r2SCAN + a Boltzmann size-effect model predicts that Pt2Mo-type VNi2 (space group Immm) ((001) top surface, current in that plane and perpendicular to [100], single crystal with fully diffuse surfaces) (remark: not checked against measurements; its bulk resistivity comes from a calculation that missed its lab check) has a ρ<sub>film</sub> (5 nm, 295 K) of 19.2 μΩ cm, a ρ<sub>film</sub> (10 nm, 295 K) of 16.4 μΩ cm and a ρ<sub>film</sub> (20 nm, 295 K) of 15.0 μΩ cm. r2SCAN + a Boltzmann size-effect model gives θ-CuAl2 (space group I4/mcm) ((100) top surface, current along [001], single crystal with fully diffuse surfaces) (remark: not checked against measurements; its bulk resistivity comes from a calculation that missed its lab check) a ρ<sub>film</sub> (5 nm, 295 K) of 12.3 μΩ cm, a ρ<sub>film</sub> (10 nm, 295 K) of 8.95 μΩ cm and a ρ<sub>film</sub> (20 nm, 295 K) of 7.11 μΩ cm. PBEsol + a Boltzmann size-effect model predicts that B19 MoRh (space group Pmma) ((101) top surface, current in that plane and perpendicular to [010], single crystal with fully diffuse surfaces) (remark: not checked against measurements; its bulk resistivity comes from a calculation that missed its lab check; the lattice has imaginary phonons at 295 K in one or more functionals) has a ρ<sub>film</sub> (5 nm, 295 K) of 20.1 μΩ cm, a ρ<sub>film</sub> (10 nm, 295 K) of 15.6 μΩ cm and a ρ<sub>film</sub> (20 nm, 295 K) of 13.3 μΩ cm. PBEsol + a Boltzmann size-effect model gives C14 Laves phase Cu<sub>3</sub>Mg<sub>2</sub>Si (Fuchs–Sondheimer p = 0, no grain-boundary scattering, averaged over orientations) (remark: not checked against measurements; its bulk resistivity comes from a calculation that missed its lab check) a ρ<sub>film</sub> (5 nm, 295 K) of 23.5 μΩ cm, a ρ<sub>film</sub> (10 nm, 295 K) of 16.1 μΩ cm, a ρ<sub>film</sub> (20 nm, 295 K) of 12.0 μΩ cm and a ρ<sub>film</sub> (50 nm, 295 K) of 9.41 μΩ cm. r2SCAN + a Boltzmann size-effect model predicts that SnNi<sub>2</sub>Mg (space group Fm-3m, #225) ((111) surface orientation, [10-1] transport direction, no grain boundaries, purely diffuse surface scattering) (remark: not checked against measurements; its bulk resistivity comes from a calculation that missed its lab check) has a ρ<sub>film</sub> (5 nm, 295 K) of 17.3 μΩ cm, a ρ<sub>film</sub> (10 nm, 295 K) of 13.1 μΩ cm and a ρ<sub>film</sub> (20 nm, 295 K) of 10.8 μΩ cm. r2SCAN + a Boltzmann size-effect model predicts that Ga (space group Cmcm, #63) ((011)-oriented single crystal, current in the (011) plane at 90° to [100], completely diffuse boundary scattering at the surfaces) (remark: the lattice has imaginary phonons at 295 K in one or more functionals) has a ρ<sub>film</sub> (5 nm, 295 K) of 19.5 μΩ cm, a ρ<sub>film</sub> (10 nm, 295 K) of 14.6 μΩ cm and a ρ<sub>film</sub> (20 nm, 295 K) of 12.1 μΩ cm. r2SCAN + a Boltzmann size-effect model gives AuCd-type IrMo ((101) surface orientation, [010] transport direction, no grain boundaries, purely diffuse surface scattering) (remark: not checked against measurements; its bulk resistivity comes from a calculation that missed its lab check; the phonons aren't converged) a ρ<sub>film</sub> (5 nm, 295 K) of 17.1 μΩ cm, a ρ<sub>film</sub> (10 nm, 295 K) of 14.4 μΩ cm and a ρ<sub>film</sub> (20 nm, 295 K) of 12.8 μΩ cm. r2SCAN+SOC + a Boltzmann size-effect model predicts that Li2AgSn (space group F-43m) (averaged over orientations, single crystal with fully diffuse surfaces) (remark: not checked against measurements; its bulk resistivity comes from a calculation that missed its lab check) has a ρ<sub>film</sub> (5 nm, 295 K) of 20.9 μΩ cm, a ρ<sub>film</sub> (10 nm, 295 K) of 15.4 μΩ cm, a ρ<sub>film</sub> (20 nm, 295 K) of 12.3 μΩ cm and a ρ<sub>film</sub> (50 nm, 295 K) of 10.5 μΩ cm. r2SCAN + a Boltzmann size-effect model predicts that B2 MgAu (space group Pm-3m) ((001) top surface, current in that plane and perpendicular to [100], single crystal with fully diffuse surfaces) (remark: not checked against measurements; its bulk resistivity comes from a calculation that missed its lab check) has a ρ<sub>film</sub> (5 nm, 295 K) of 13.5 μΩ cm, a ρ<sub>film</sub> (10 nm, 295 K) of 9.78 μΩ cm and a ρ<sub>film</sub> (20 nm, 295 K) of 7.76 μΩ cm. RPBE + a Boltzmann size-effect model predicts that hexagonal WC (space group P-6m2) (averaged over orientations, single crystal with fully diffuse surfaces) (remark: not checked against measurements; its bulk resistivity comes from a calculation that missed its lab check) has a ρ<sub>film</sub> (5 nm, 295 K) of 38.2 μΩ cm, a ρ<sub>film</sub> (10 nm, 295 K) of 26.5 μΩ cm, a ρ<sub>film</sub> (20 nm, 295 K) of 19.9 μΩ cm and a ρ<sub>film</sub> (50 nm, 295 K) of 15.7 μΩ cm. r2SCAN + a Boltzmann size-effect model gives CdCu<sub>2</sub> Laves phase (space group P6<sub>3</sub>/mmc, #194) ((11-20) surface orientation, [0001] transport direction, no grain boundaries, purely diffuse surface scattering) (remark: not checked against measurements; its bulk resistivity comes from a calculation that missed its lab check) a ρ<sub>film</sub> (5 nm, 295 K) of 19.6 μΩ cm, a ρ<sub>film</sub> (10 nm, 295 K) of 14.0 μΩ cm and a ρ<sub>film</sub> (20 nm, 295 K) of 11.0 μΩ cm. r2SCAN + a Boltzmann size-effect model gives body-centered cubic Mg ((001) surface orientation, [100] transport direction, no grain boundaries, purely diffuse surface scattering) (remark: the phonons aren't converged; the lattice has imaginary phonons at 295 K in one or more functionals) a ρ<sub>film</sub> (5 nm, 295 K) of 13.5 μΩ cm, a ρ<sub>film</sub> (10 nm, 295 K) of 10.3 μΩ cm and a ρ<sub>film</sub> (20 nm, 295 K) of 8.32 μΩ cm. r2SCAN + a Boltzmann size-effect model predicts that rock-salt HfN (space group Fm-3m) ((111) top surface, current in that plane and perpendicular to [10-1], single crystal with fully diffuse surfaces) (remark: not checked against measurements; its bulk resistivity comes from a calculation that missed its lab check) has a ρ<sub>film</sub> (5 nm, 295 K) of 22.3 μΩ cm, a ρ<sub>film</sub> (10 nm, 295 K) of 18.6 μΩ cm and a ρ<sub>film</sub> (20 nm, 295 K) of 16.8 μΩ cm. r2SCAN + a Boltzmann size-effect model gives PtLi (space group P-6m2, #187) ((0001) surface orientation, [11-20] transport direction, no grain boundaries, purely diffuse surface scattering) (remark: not checked against measurements; its bulk resistivity comes from a calculation that missed its lab check) a ρ<sub>film</sub> (5 nm, 295 K) of 4.35 μΩ cm, a ρ<sub>film</sub> (10 nm, 295 K) of 3.95 μΩ cm and a ρ<sub>film</sub> (20 nm, 295 K) of 3.71 μΩ cm. PBEsol + a Boltzmann size-effect model predicts that Co<sub>2</sub>YSi<sub>2</sub> (space group I4/mmm, #139) (Fuchs–Sondheimer p = 0, no grain-boundary scattering, averaged over orientations) (remark: not checked against measurements; its bulk resistivity comes from a calculation that missed its lab check) has a ρ<sub>film</sub> (5 nm, 295 K) of 29.0 μΩ cm, a ρ<sub>film</sub> (10 nm, 295 K) of 22.0 μΩ cm, a ρ<sub>film</sub> (20 nm, 295 K) of 18.3 μΩ cm and a ρ<sub>film</sub> (50 nm, 295 K) of 16.0 μΩ cm. r2SCAN + a Boltzmann size-effect model gives Ru<sub>2</sub>YSi<sub>2</sub> (space group I4/mmm, #139) ((111) surface orientation, [1-10] transport direction, no grain boundaries, purely diffuse surface scattering) (remark: not checked against measurements; its bulk resistivity comes from a calculation that missed its lab check) a ρ<sub>film</sub> (5 nm, 295 K) of 27.3 μΩ cm, a ρ<sub>film</sub> (10 nm, 295 K) of 23.1 μΩ cm and a ρ<sub>film</sub> (20 nm, 295 K) of 20.8 μΩ cm. r2SCAN + a Boltzmann size-effect model predicts that α-Ca (Fuchs–Sondheimer p = 0, no grain-boundary scattering, averaged over orientations) has a ρ<sub>film</sub> (5 nm, 295 K) of 17.2 μΩ cm, a ρ<sub>film</sub> (10 nm, 295 K) of 12.0 μΩ cm, a ρ<sub>film</sub> (20 nm, 295 K) of 9.11 μΩ cm and a ρ<sub>film</sub> (50 nm, 295 K) of 7.21 μΩ cm. r2SCAN + a Boltzmann size-effect model gives ThCr2Si2-type Ir<sub>2</sub>YSi<sub>2</sub> ((101) surface orientation, [010] transport direction, no grain boundaries, purely diffuse surface scattering) (remark: not checked against measurements; its bulk resistivity comes from a calculation that missed its lab check) a ρ<sub>film</sub> (5 nm, 295 K) of 48.7 μΩ cm, a ρ<sub>film</sub> (10 nm, 295 K) of 37.2 μΩ cm and a ρ<sub>film</sub> (20 nm, 295 K) of 30.9 μΩ cm. r2SCAN + a Boltzmann size-effect model gives CoMo<sub>2</sub>B<sub>2</sub> (space group Immm, #71) ((011) surface orientation, [100] transport direction, no grain boundaries, purely diffuse surface scattering) (remark: not checked against measurements; its bulk resistivity comes from a calculation that missed its lab check) a ρ<sub>film</sub> (5 nm, 295 K) of 31.4 μΩ cm, a ρ<sub>film</sub> (10 nm, 295 K) of 25.8 μΩ cm and a ρ<sub>film</sub> (20 nm, 295 K) of 23.0 μΩ cm. r2SCAN + a Boltzmann size-effect model gives AlB2-type TaB2 (space group P6/mmm) ((0001) top surface, current along [11-20], single crystal with fully diffuse surfaces) (remark: not checked against measurements; its bulk resistivity comes from a calculation that missed its lab check) a ρ<sub>film</sub> (5 nm, 295 K) of 17.5 μΩ cm, a ρ<sub>film</sub> (10 nm, 295 K) of 14.6 μΩ cm and a ρ<sub>film</sub> (20 nm, 295 K) of 13.1 μΩ cm. r2SCAN + a Boltzmann size-effect model gives V3B2 (space group P4/mbm) ((111) top surface, current along [10-1], single crystal with fully diffuse surfaces) (remark: not checked against measurements; its bulk resistivity comes from a calculation that missed its lab check) a ρ<sub>film</sub> (5 nm, 295 K) of 25.9 μΩ cm, a ρ<sub>film</sub> (10 nm, 295 K) of 18.7 μΩ cm and a ρ<sub>film</sub> (20 nm, 295 K) of 14.7 μΩ cm. r2SCAN + a Boltzmann size-effect model gives phi-In<sub>2</sub>Ag (space group I4/mcm, #140) (Fuchs–Sondheimer p = 0, no grain-boundary scattering, averaged over orientations) (remark: not checked against measurements; its bulk resistivity comes from a calculation that missed its lab check) a ρ<sub>film</sub> (5 nm, 295 K) of 22.3 μΩ cm, a ρ<sub>film</sub> (10 nm, 295 K) of 17.6 μΩ cm, a ρ<sub>film</sub> (20 nm, 295 K) of 15.1 μΩ cm and a ρ<sub>film</sub> (50 nm, 295 K) of 13.7 μΩ cm. r2SCAN + a Boltzmann size-effect model predicts that orthorhombic WB ((101)-oriented single crystal, current in the (101) plane at 90° to [10-1], completely diffuse boundary scattering at the surfaces) (remark: not checked against measurements; its bulk resistivity comes from a calculation that missed its lab check) has a ρ<sub>film</sub> (5 nm, 295 K) of 20.0 μΩ cm, a ρ<sub>film</sub> (10 nm, 295 K) of 16.1 μΩ cm and a ρ<sub>film</sub> (20 nm, 295 K) of 14.1 μΩ cm. RPBE + a Boltzmann size-effect model predicts that Li (space group Fm-3m) (averaged over orientations, single crystal with fully diffuse surfaces) has a ρ<sub>film</sub> (5 nm, 295 K) of 18.5 μΩ cm, a ρ<sub>film</sub> (10 nm, 295 K) of 13.9 μΩ cm, a ρ<sub>film</sub> (20 nm, 295 K) of 11.4 μΩ cm and a ρ<sub>film</sub> (50 nm, 295 K) of 9.95 μΩ cm. r2SCAN + a Boltzmann size-effect model predicts that SnAuCu (space group I4/mmm, #139) ((101) surface orientation, [010] transport direction, no grain boundaries, purely diffuse surface scattering) (remark: not checked against measurements; its bulk resistivity comes from a calculation that missed its lab check) has a ρ<sub>film</sub> (5 nm, 295 K) of 21.4 μΩ cm, a ρ<sub>film</sub> (10 nm, 295 K) of 15.2 μΩ cm and a ρ<sub>film</sub> (20 nm, 295 K) of 12.0 μΩ cm. r2SCAN + a Boltzmann size-effect model predicts that delta-Pd2Al3 (space group P-3m1) ((0001) top surface, current in that plane and perpendicular to [11-20], single crystal with fully diffuse surfaces) (remark: not checked against measurements; its bulk resistivity comes from a calculation that missed its lab check) has a ρ<sub>film</sub> (5 nm, 295 K) of 16.3 μΩ cm, a ρ<sub>film</sub> (10 nm, 295 K) of 11.2 μΩ cm and a ρ<sub>film</sub> (20 nm, 295 K) of 8.38 μΩ cm. PBEsol + a Boltzmann size-effect model gives hexagonal RuHfP ((10-11) surface orientation, [-12-10] transport direction, no grain boundaries, purely diffuse surface scattering) (remark: not checked against measurements; its bulk resistivity comes from a calculation that missed its lab check; the lattice has imaginary phonons at 295 K in one or more functionals; the mean free path is too short for Boltzmann transport to be reliable) a ρ<sub>film</sub> (5 nm, 295 K) of 469 μΩ cm, a ρ<sub>film</sub> (10 nm, 295 K) of 445 μΩ cm and a ρ<sub>film</sub> (20 nm, 295 K) of 434 μΩ cm. r2SCAN + a Boltzmann size-effect model predicts that Ir<sub>3</sub>V (space group Pm-3m, #221) ((001)-oriented single crystal, current in the (001) plane at 90° to [100], completely diffuse boundary scattering at the surfaces) (remark: not checked against measurements; its bulk resistivity comes from a calculation that missed its lab check) has a ρ<sub>film</sub> (5 nm, 295 K) of 22.4 μΩ cm, a ρ<sub>film</sub> (10 nm, 295 K) of 16.7 μΩ cm and a ρ<sub>film</sub> (20 nm, 295 K) of 13.6 μΩ cm. r2SCAN + a Boltzmann size-effect model predicts that epsilon-Cu3Sn (space group Pmmn) ((001) top surface, current in that plane and perpendicular to [100], single crystal with fully diffuse surfaces, with the a axis shorter than b) (remark: not checked against measurements; its bulk resistivity comes from a calculation that missed its lab check) has a ρ<sub>film</sub> (5 nm, 295 K) of 13.6 μΩ cm, a ρ<sub>film</sub> (10 nm, 295 K) of 10.2 μΩ cm and a ρ<sub>film</sub> (20 nm, 295 K) of 8.22 μΩ cm. r2SCAN + a Boltzmann size-effect model predicts that Ag<sub>2</sub>SrGe<sub>2</sub> (space group I4/mmm, #139) (Fuchs–Sondheimer p = 0, no grain-boundary scattering, averaged over orientations) (remark: not checked against measurements; its bulk resistivity comes from a calculation that missed its lab check) has a ρ<sub>film</sub> (5 nm, 295 K) of 29.0 μΩ cm, a ρ<sub>film</sub> (10 nm, 295 K) of 21.4 μΩ cm, a ρ<sub>film</sub> (20 nm, 295 K) of 17.3 μΩ cm and a ρ<sub>film</sub> (50 nm, 295 K) of 14.9 μΩ cm. RPBE + a Boltzmann size-effect model predicts that γ-CuTi (Fuchs–Sondheimer p = 0, no grain-boundary scattering, averaged over orientations) (remark: not checked against measurements; its bulk resistivity comes from a calculation that missed its lab check) has a ρ<sub>film</sub> (5 nm, 295 K) of 30.8 μΩ cm, a ρ<sub>film</sub> (10 nm, 295 K) of 25.0 μΩ cm, a ρ<sub>film</sub> (20 nm, 295 K) of 22.1 μΩ cm and a ρ<sub>film</sub> (50 nm, 295 K) of 20.4 μΩ cm. PBEsol + a Boltzmann size-effect model predicts that rock-salt TiN (Fuchs–Sondheimer p = 0, no grain-boundary scattering, averaged over orientations) (remark: not checked against measurements; its bulk resistivity comes from a calculation that missed its lab check) has a ρ<sub>film</sub> (5 nm, 295 K) of 19.6 μΩ cm, a ρ<sub>film</sub> (10 nm, 295 K) of 16.5 μΩ cm, a ρ<sub>film</sub> (20 nm, 295 K) of 15.0 μΩ cm and a ρ<sub>film</sub> (50 nm, 295 K) of 14.2 μΩ cm.